Formula  Space group  Case  Method  Remark  Result
RuO₃(OH)* → RuO₃* + OH* on Ru(0001)  -  -  rev-vdW-DF2  -  stretched Ru-O bond length in the TS geometry (bond breaking) 2.74 angstrom; magnitude of the imaginary frequency at the transition state in the rigid-slab approximation 105 cm^-1; q_ads(TS), net Bader charge -1.54 e; ZPE difference between transition state and initial state -0.01 eV
Ba-doped, O-deficient tetragonal ZrO₂ (P42/nmc) with Ba on 6.25% of cation sites and compensating vacancies on 3.12% of O sites  -  clamped to the polar phase's (111) plane at -2% biaxial strain, in its own lowest orientation, one quasi-random Zr30Ba2O62 cell  LDA  the same calculation in r2SCAN+rVV10 missed its lab check; the tetragonal cell is distorted, and is tetragonal only on average  tr(ε^S)/3 (static, relative) 32.4; static permittivity normal to the film at fixed strain, with its fourfold axis at about 55° to the film's normal 35.4; lowest principal static dielectric constant at constant strain 25.7; intermediate principal clamped static permittivity ε^S 33.6; largest principal static dielectric constant at fixed strain 37.8
gas-phase dissociation AsH2(tBu) → AsH(tBu) + H  -  -  B2GP-PLYP-D3(BJ)//ωB97X-D3(BJ)  not checked against measurements  0 K bond dissociation energy 3.02 eV
tetragonal (P42/nmc) HfO2 with Ga on 12.5% of the cation sites and Ta on 12.5% of the cation sites  -  stress-free, one quasi-random Hf24Ga4Ta4O64 cell  r2SCAN+rVV10  the tetragonal cell is distorted, and is tetragonal only on average  cell volume normalised by the number of cation sites 33.04 Å³
ordered Hf₀.₅Zr₀.₅O₂  Pc  V_O–V_O center, polar orthorhombic phase, Hf and Zr in alternate (001) planes, charge -1, spin 1/2, on the O site with 2 Hf and 2 Zr at a mean 2.19 Å and the O site with 2 Hf and 2 Zr at a mean 2.19 Å, about C1 symmetry, nucleus: Zr with 6 O at 2.07 to 2.24 Å, 3.4 Å from the atom with the most spin  r2SCAN on HSE06 geometries  not checked against measurements; this charge is never the stable one  ⁹¹Zr quadrupole coupling constant CQ -36.5 MHz
electron-induced dipolar dissociation of gaseous BaF₂ into F⁻ and BaF⁺  -  -  CCSD(T)//ωB97X-D3(BJ)  not checked against measurements  thermochemical threshold at 0 K 7.43 eV
amorphous InGaZnO4  -  O atom (of a hydroxyl; neighbours Zn at 1.99 Å (which has 4 O), In at 2.18 Å (6 O), Zn at 2.31 Å (5 O); H at 0.978 Å; 0.98 Å from the defect) at interstitial H (charge +1; as a hydroxyl; nearest metals Zn at 2.3 Å, In at 2.5 Å, Zn at 2.6 Å, Ga at 2.6 Å and Zn at 2.8 Å), 1 eV broadening, energy scale calibrated to ZnO's measured peak  r2SCAN with half a core hole  not checked against measurements; a learned potential made the glass  cross section at the 1st of 3 maxima in the O K-edge NEXAFS spectrum 0.88 Mb; cross section at the 2nd of 3 maxima in the O K-edge NEXAFS 1.36 Mb; O K-edge XANES peak cross-section (peak 3 of 3) 0.61 Mb
amorphous HfO2 on amorphous In3GaZn2O8  -  O atom (bonded to 1 H at 0.99 Å, 1 Ga at 2.08 Å, 1 In at 2.27 Å and 1 Hf at 2.33 Å; bonded to the added H; 2.0 Å into the amorphous In3GaZn2O8 from the interface) at N on O's site with added H (charge +3; spin moment 1 μB; 1.8 Å into the amorphous In3GaZn2O8 from the interface) in a stack  r2SCAN ΔSCF on HSE06 geometries  atoms' shifts narrowly missed their lab check; one small model of the interface; the mean of any spin-split line; includes a wider rearrangement of the stack; atoms move off their sites; a lower structure may be missing  oxygen 1s binding energy minus its average over the interior of the amorphous In₃GaZn₂O₈ lacking the defect 2.05 eV
first intermediate in the aqueous cleavage of the Si-N bond of Si(NH2)3-NH2 (a cluster model of silicon nitride) by F⁻ with NH4⁺  -  3 further explicit waters, etchant at 1 mol/L, its parts already together, associative path; at this point: adduct  ωB97M-V/SMD//B3LYP-D4  -  Wiberg index of the scissile Si–N bond to the leaving group 0.73; central Si atomic charge (IAO) 1.77 e; leaving-nitrogen IAO charge -1.01 e; Wiberg bond order of the new Si–F bond 0.48
reaction Al(Cp)* → Al* + (Cp)* on Al-terminated θ-CuAl2(001) precovered with 10.9 Al per nm²  -  1.46 nm² cell  harmonic transition-state theory on optB88-vdW//rev-vdW-DF2  the same calculation in rev-vdW-DF2 missed its lab check on clean surfaces' barriers; an adsorbed state may be short-lived  base-10 logarithm of the per-site reverse rate constant in s⁻¹ at 300 °C and unit coverages 5.8
the aqueous cleavage of the Si-H bond of Si(GeH3)F2-H (a cluster model of SiGe) by OH⁻  -  3 further explicit waters, etchant at 1 mol/L, an alternative to the lowest path found, associative path  PBE0-D3(BJ)/SMD//B3LYP-D4  this method missed its lab check; rough, as a constrained structure stands in for a saddle  overall free-energy barrier ΔG‡ (25 °C, largest climb from the reactants or any earlier minimum) 72.7 kJ mol⁻¹
gas-phase abstraction reaction of TiBr₄ with CH₃ to give TiBr₃ and CH₃Br  -  -  r2SCAN-D4//ωB97X-D3(BJ)  the same calculation in ωB97M-V missed its lab check on activation energies; the saddle lies below the separated products  ΔH‡(298 K) relative to separated reactants on the doublet surface 16.8 kJ mol⁻¹
amorphous In-Ga-Zn-O (In:Ga:Zn = 3:2:1)  -  Zn atom (neighbours O at 1.90, 2.05 and 2.07 Å; H at 1.74 Å; nearest metal Zn at 2.83 Å; 1.74 Å from the defect) at an O vacancy holding one H (charge 0; as H on metal; the missing O was bonded to 1 In, 1 Ga and 1 Zn; nearest metals Ga at 1.9 Å, In at 2.0 Å, Zn at 2.3 Å, In at 2.8 Å and Ga at 3.0 Å)  r²SCAN  not checked against measurements; a learned potential made the glass; it may ionize in a larger cell; the isotropic part lacks core polarization; this form is never the stable one in HSE06  isotropic ⁶⁷Zn hyperfine coupling constant 35.1 MHz; ⁶⁷Zn hyperfine principal value (smallest in magnitude) 33.3 MHz; zinc-67 principal hyperfine parameter A of intermediate magnitude 33.8 MHz; ⁶⁷Zn hyperfine principal value (largest in magnitude) 38.3 MHz
beta-Ga₂O₃  -  Ge_Ga–V_Ga center, in its lowest form at each charge  HSE06  not checked against measurements  change in defect formation energy at -1.5% volumetric strain under hydrostatic deformation, charge state -2, Fermi level at the VBM -5 meV; change in defect formation energy at +1.5% volumetric strain under hydrostatic deformation, charge state -2, Fermi level at the VBM -11 meV; ΔE_form (-2% biaxial strain, (001) plane, q = -2, EF at VBM) -286 meV; ΔE_form (+2% biaxial strain, (001) plane, q = -2, EF at VBM) -66 meV; formation energy relative to the unstrained crystal at -1% strain under [100] uniaxial stress, charge -2, Fermi energy at the valence band edge 84 meV; formation energy relative to the unstrained crystal at +1% strain under [100] uniaxial stress, charge -2, Fermi energy at the valence band edge -99 meV
wet-etch step in which aqueous NH₂O⁻ breaks the Si-Ge bond of the SiGe cluster model Si(GeH₃)(OH)₂-GeH₃  -  3 further explicit waters, etchant at 1 mol/L, associative path  LC-ωPBE-D3(BJ)/SMD//B3LYP-D4  this method missed its lab check; the change with temperature is unreliable; ωB97M-V's barriers for Ge and SiGe are far above those from measured etch rates  log10 of the per-bond transition state theory rate in s⁻¹ at 80 °C in 1 M etchant 6.9
amorphous In-Ga-Zn-O (In:Ga:Zn = 5:1:3)  -  In atom (bonded to 6 O; 3.71 Å from the defect) at an O vacancy holding two H (charge +2; as one H on metal and a hydroxyl; the missing O was bonded to 3 In and 1 Zn; nearest metals In at 2.1 Å, In at 2.1 Å, In at 2.6 Å, Zn at 2.7 Å and In at 3.6 Å)  LAK on r2SCAN geometries  such values missed their lab check, which had only other elements; a learned potential made the glass; includes a lasting rearrangement of the glass  C_Q(¹¹⁵In) 104 MHz